| Crystal | System | Theory | Nuclear quadrupole coupling constant (NQCC) of gallium-69 [MHz] | η | net spin within the atom's Voronoi cell [electrons] | Atomic s spin population ρs (PAW sphere) [electrons] | Local p-channel spin population (PAW-sphere projection) [electrons] | Integrated d spin density inside the atomic PAW sphere [electrons] |
|---|---|---|---|---|---|---|---|---|
| α-gallium(III) nitride | Li on the Ga site complexed with Al on the Ga site (LiGa–AlGa), charge 0, spin 1, about C1 symmetry, nucleus: Ga with 4 N at 1.93 to 1.95 Å, 1.95 Å from the atom with the most spin, the higher in isotropic coupling's size of 2 such | HSE06 | 13.2 | 0.52 | -0.006 | -0.006 | -0.010 | 0.009 |